Computed values

formula, space group, case, theory, result, measured
Hf3Ni, P6_3/mmc, at 5 GPa, PBEsol, cell length a 5.830 Å; c lattice constant 4.810 Å; volumetric mass density 13.94 g cm⁻³; mean nearest-neighbour distance 2.833 Å; average distance from the Ni site to its 12 nearest neighbors 2.908 Å, -
TaNbSe5, Amm2, at 1 GPa, PBEsol, cell length a 4.942 Å; unit-cell edge length b 5.081 Å; c lattice constant 15.13 Å; volumetric mass density 5.843 g cm⁻³; mean nearest-neighbour distance 2.482 Å; distance from selenium to the closest atom in its first coordination shell 2.448 Å, -
Mg3Zn5S7Se, P3m1, -, PBEsol, cell length a 3.886 Å; c lattice constant 25.48 Å; volumetric mass density 3.505 g cm⁻³; mean nearest-neighbour distance 2.356 Å; distance from magnesium to the closest atom in its first coordination shell 2.403 Å; maximum distance from Mg to its first-shell neighbors 2.452 Å, -
CsZnCoF6, Imma, -, PBE+U, cell length a 7.332 Å; unit-cell edge length b 7.517 Å; c lattice constant 10.56 Å, -
Lu5Fe2B7, Cmmm, -, PBE, cell length a 7.849 Å; unit-cell edge length b 13.80 Å; c lattice constant 3.754 Å, -
ordered Cd0.5Zn0.5Cl2, -, nanosheet, PBE, cell length a 3.738 Å; unit-cell edge length b 6.516 Å; mean nearest-neighbour distance 2.526 Å; thickness d from the bottommost to the topmost atom 2.844 Å, -
Na2CuNbO4, P-6m2, at 1.5 GPa, PBE, cell length a 3.481 Å; c lattice constant 10.27 Å; volumetric mass density 4.107 g cm⁻³; mean nearest-neighbour distance 2.026 Å; distance from oxygen to the closest atom in its first coordination shell 1.884 Å; maximum distance from O to its first-shell neighbors 2.010 Å, -
CdGeAs2, R3m, at 12 GPa, PBEsol, cell length a 3.956 Å; c lattice constant 19.55 Å; volumetric mass density 6.297 g cm⁻³; mean nearest-neighbour distance 2.367 Å; average distance from the As site to its first coordination shell 2.428 Å, "CdGeAs2 (chalcopyrite, I-42d) at ambient pressure: density = 5.6 g/cm³ (298 K, crystalline)"
LuV4Co3O12, C2/m, -, PBE+U, cell length a 10.54 Å; unit-cell edge length b 7.442 Å; c lattice constant 7.458 Å; β (conventional cell) 134.9 deg, -
BaSrTi2O6, Pm, -, PBEsol, cell length a 3.951 Å; unit-cell edge length b 7.861 Å; c lattice constant 3.961 Å; volumetric mass density 5.624 g cm⁻³; mean nearest-neighbour distance 2.073 Å; β (conventional cell) 90.10 deg, -
Ti2CN, P3m1, -2.4% uniaxial strain along [0001], PBE, cell length a 3.053 Å; c lattice constant 14.53 Å; volumetric mass density 5.174 g cm⁻³; mean nearest-neighbour distance 2.125 Å; distance from titanium to the closest atom in its first coordination shell 2.111 Å; maximum distance from Ti to its first-shell neighbors 2.165 Å, -
GdCo4B4, P4_2/nmc, [110] axis strained uniaxially by +1.2%, PBE, cell length a 5.038 Å; c lattice constant 6.990 Å; volumetric mass density 8.166 g cm⁻³; mean nearest-neighbour distance 2.008 Å; distance from cobalt to the closest atom in its first coordination shell 2.051 Å; maximum distance from Co to its first-shell neighbors 2.121 Å, "unstrained GdCo4B4 (P42/nmc): a = 5.043, c = 7.049 Å (298 K)"